Task: estimate the TASK result for CuLuO₂ (R3̄m) (remark: doubtful).
Answer: orientationally averaged effective hole mass (harmonic average) 1.750 m₀

Task: estimate the r2SCAN meta-GGA result for BaLaO₆SrTa (Cm) (+3% uniaxial strain along [001], other dimensions held) (remark: doubtful).
Answer: orientationally averaged effective hole mass (harmonic average) 3.151 m₀

Task: estimate the DFT (PBEsol) result for La₄O₇Pd (C2/m) (-4.5% uniaxial strain along [100]) (remark: doubtful: the gap is so narrow that the bands may be inverted).
Answer: orientationally averaged effective hole mass (harmonic average) 1.978 m₀

Task: estimate the DFT (PBEsol) result for Ag₂GaInO₄ (P312) (remark: doubtful).
Answer: orientationally averaged effective hole mass (harmonic average) 1.202 m₀

Q: What does mBJ give for brannerite-type O₆V₂Zn (+1% uniaxial strain along [001])?
A: The orientationally averaged effective hole mass (harmonic average) is 1.579 m₀.

Task: estimate the DFT (PBEsol) result for thortveitite-type In2Ge2O7 (C2/m) (+1.5% shear strain between [001] and [010]).
Answer: orientationally averaged effective hole mass (harmonic average) 1.211 m₀, strain energy 0.577 meV atom⁻¹ and σ_shear 0.933 GPa

Q: What does mBJ give for B₆CaO₁₂Pb₂ (R3̄)?
A: The orientationally averaged effective hole mass (harmonic average) is 1.984 m₀ and the median ħω of optical transitions is 10.73 eV.

Task: estimate the r2SCAN meta-GGA result for AlAsCsH (P3m1) (+2.4% biaxial strain in the (0001) plane).
Answer: orientationally averaged effective hole mass (harmonic average) 1.278 m₀, strain energy 7.722 meV atom⁻¹ and half-trace of the in-plane stress tensor (compression negative) 2.018 GPa

Q: What does r2SCAN meta-GGA give for O₈Sb₂Sr₃ (R3̄m) (-2% biaxial strain in the (0001) plane) (remark: doubtful)?
A: The orientationally averaged effective hole mass (harmonic average) is 2.120 m₀.

Q: What does DFT-LDA give for AgF₂H (R3̄m) (remark: doubtful)?
A: The orientationally averaged effective hole mass (harmonic average) is 4.939 m₀.

Q: What does v2-sregTM give for BrNaO₂ (C2/c)?
A: The orientationally averaged effective hole mass (harmonic average) is 3.579 m₀.

Task: estimate the DFT (PBEsol) result for Mg2SnSi2O8 (C2/m) (on the lattice of Mg2SnGe2O8) (remark: doubtful).
Answer: orientationally averaged effective hole mass (harmonic average) 2.652 m₀

Q: What does r2SCAN+rVV10 give for AlNbO₆Sr₂ (Fm3̄m) (+2.25% biaxial strain in the (111) plane, other dimensions held) (remark: doubtful: the result may have an error that comes from the set-up or the analysis)?
A: The orientationally averaged effective hole mass (harmonic average) is 1.270 m₀.

Q: What does mTASK give for O₁₁Sb₂SrTa₂ (Cm) (remark: doubtful)?
A: The orientationally averaged effective hole mass (harmonic average) is 8.373 m₀.

Q: What does r2SCAN meta-GGA give for Al₃BGaP₅ (Cm) (-1% uniaxial strain along [001])?
A: The orientationally averaged effective hole mass (harmonic average) is 0.307 m₀, the strain energy is 0.702 meV atom⁻¹ and the uniaxial tensile stress (negative in compression) is -1.196 GPa.

Q: What does mBEEF give for InS (Pnnm) (+1.5% shear strain between [010] and [001])?
A: The orientationally averaged effective hole mass (harmonic average) is 0.598 m₀.

Task: estimate the r2SCAN meta-GGA result for Al₂Cu₂SSe₂Te (P1).
Answer: orientationally averaged effective hole mass (harmonic average) 0.465 m₀

Q: What does DFT (PBEsol) give for Cs2SnBrCl3I2 (Amm2)?
A: The orientationally averaged effective hole mass (harmonic average) is 0.737 m₀ and the energy relative to the Fmm2 ordering is 4.586 meV atom⁻¹.

Task: estimate the GLLB-SC result for Pb4H6Cl10Si4 (P-1) (-3.6% uniaxial strain along [100], other dimensions held) (remark: doubtful).
Answer: orientationally averaged effective hole mass (harmonic average) 6.027 m₀

Q: What does rVV10 give for C₁₀H₇F₂NO₃S (P1̄) (remark: doubtful)?
A: The orientationally averaged effective hole mass (harmonic average) is 5.717 m₀.

Q: What does PBEsol+D3 give for BaCl₆Si (Fm3̄m) (remark: doubtful)?
A: The orientationally averaged effective hole mass (harmonic average) is 3.079 m₀.

Task: estimate the N12 result for cubic CaO₃Si perovskite (at 3 GPa).
Answer: orientationally averaged effective hole mass (harmonic average) 0.910 m₀

Q: What does PBEsol+SOC give for AgOScSe (P4/nmm) (remark: doubtful)?
A: The orientationally averaged effective hole mass (harmonic average) is 0.388 m₀.

Task: estimate the DFT (PBEsol) result for AgAuGeO2 (C2/c).
Answer: orientationally averaged effective hole mass (harmonic average) 0.420 m₀

Q: What does DFT (PBEsol) give for BaMnO₄Sr (I4mm)?
A: The orientationally averaged effective hole mass (harmonic average) is 1.874 m₀, the VRH shear modulus G is 65.57 GPa, the E_VRH is 166.6 GPa, the maximum local spin moment is 2.383 Bohr magnetons, the polycrystalline Poisson's ratio ν (Hill average) is 0.270 and the longitudinal acoustic velocity (polycrystalline average) is 5.839 km s⁻¹.

Task: estimate the MS-PBEl result for LiS (P63/mmc).
Answer: orientationally averaged effective hole mass (harmonic average) 1.010 m₀

Q: What does r2SCAN+D3(BJ) give for C₆H₆AlIO₂ (P1̄) (remark: doubtful)?
A: The orientationally averaged effective hole mass (harmonic average) is 2.581 m₀.

Task: estimate the r2SCAN meta-GGA result for Sr2InBiO2Te3 (Cm).
Answer: orientationally averaged effective hole mass (harmonic average) 0.432 m₀

Q: What does DFT (PBEsol) give for CdIn2SiO6 (R3) (+1.5% uniaxial strain along [0001]) (remark: doubtful)?
A: The orientationally averaged effective hole mass (harmonic average) is 2.359 m₀.

Task: estimate the DFT (PBEsol) result for gahnite (Al₂O₄Zn) (+3% shear strain between [001] and [110]).
Answer: orientationally averaged effective hole mass (harmonic average) 0.892 m₀, strain energy 3.712 meV atom⁻¹ and σ_shear 4.183 GPa

Q: What does r2SCAN meta-GGA give for Ga₂S₃ (I4₁md)?
A: The orientationally averaged effective hole mass (harmonic average) is 0.680 m₀.

Q: What does r2SCAN+rVV10 give for RuTeCl (P-1) (P-1 order with 62% unlike pairs) (remark: doubtful: the gap is so narrow that the bands may be inverted)?
A: The orientationally averaged effective hole mass (harmonic average) is 0.934 m₀.